Computed values

r2SCAN+rVV10 run on Sn2Nb2O7 (C2/c) finished: net moment = 0.00 μB per atom
r2SCAN+rVV10 run on rhombohedral CCl2La3N (#160) finished: net moment = 0.00 μB per atom
r2SCAN+U run on tetragonal CrLiO4Ti (#91) finished: volume = 10.3 Å³ per atom
r²SCAN run on tetragonal Fe3GaRh2 (#123) finished: net moment = 1.61 μB per atom